DFT results

Compound & Symmetry & Theory & Electronic permittivity by r2SCAN \\
\hline
rorisite (CaClF) & P4/nmm & r2SCAN & 2.89 \\
monoclinic MgF$_{2}$·4H$_{2}$O & No. 12 & r2SCAN & 1.90 \\
MgHgSiS4 & I-4 & r2SCAN & 4.89 \\
NaLaSe2 & R-3m & r2SCAN & 5.37 \\
BeB3P3O13 & P1 & r2SCAN & 2.46 \\
rhombohedral SrLi$_{4}$P$_{2}$ & No. 166 & r2SCAN & 6.68 \\
monoclinic Ta$_{3}$Na$_{2}$Cl$_{9}$ & No. 12 & r2SCAN & 4.02 \\
monoclinic WCsOF$_{5}$ & No. 8 & r2SCAN & 2.29 \\
monoclinic Ba$_{2}$RbBr$_{5}$ & No. 14 & r2SCAN & 3.11 \\
orthorhombic ThBaO$_{3}$ & No. 74 & r2SCAN & 4.00 \\
monoclinic AgNaCl$_{4}$ & No. 14 & r2SCAN & 3.75 \\
tetragonal BiOI & No. 139 & r2SCAN & 5.94 \\
trigonal Hg$_{2}$CaI$_{2}$ & No. 164 & r2SCAN & 4.86 \\
tetragonal ordered Ba$_{0.2}$Sr$_{0.8}$O & No. 87 & r2SCAN & 3.62 \\
orthorhombic MgGeN$_{2}$ & No. 33 & r2SCAN & 4.64 \\
Na3As-type Na$_{3}$P & - & r2SCAN & 6.33 \\